DFT results

* rock-salt CdSe: revPBE+D3(BJ) (remark: doubtful: it includes the strain energy of another functional's geometry) ΔE relative to the WZ phase -31.78 meV per atom
* rock-salt ZnO [Fm-3m]: rigid-ion Morse (force field) ΔE relative to the WZ phase -57.01 meV per atom